Calculations on monoclinic CaZrCd₄Sb₄ (P2/m, monoclinic) with DFT (PBEsol) yield a formation energy per atom of -0.22 eV per atom.